DFT results

We ran r2SCAN+rVV10 on 1T-HfS2 (No. 164) and found that its ΔHf is -1.81 eV/atom.
When tetragonal LiSbF6 (No. 84) is calculated with PBE, the theoretical smallest direct gap is 5.12 eV.
We ran vdW-DF3-opt2 on tetragonal LaOCl (No. 129) and found that its density ρ is 5.49 g/cc and its energy above the lowest-energy combination of other phases is -211 meV/atom. Experimentally, it has a density of 5.41 g/cm³.
When tetragonal CdLiCsS2 (No. 119) is calculated with HSE06, the theoretical energy band gap is 3.18 eV.